Computed values

According to harmonic transition-state theory on optB88-vdW//rev-vdW-DF2, hydrogen loss from adsorbed NH3 (NH3* → NH2* + H*) on the Ir(111) slab carrying 1.2 preadsorbed C5H4Me groups per nm² (periodic surface cell of 1.61 square nanometres) (remark: the same calculation in rev-vdW-DF2 missed its lab check on clean surfaces' barriers; any barrier to entering the layer is left out) has a log10 of the reactive uptake coefficient at 300 °C, excluding site blocking by the layer of -3.8.